First-principles data

r²SCAN run on gallium mononitride (P63mc, hexagonal), Na_Ga at the perfect basal screw dislocation, Burgers vector 1/3⟨11-20⟩, line along ⟨11-20⟩, core structure: shuffle set, in the middle of a six-membered ring, one defect per 12.7 Å of line finished: Na nearest-neighbour distance at the dislocation core (q = -2) = 2.25 Å, Löwdin atomic charge of Na at the dislocation core (defect charge state -2) = 0.82 e, separation between the most favourable binding site and the centre of the dislocation core in charge state -2 = 1.3 Å, excess Voronoi volume, in the undecorated dislocation core, of the lowest-energy site for defect charge -2 = 2.1 %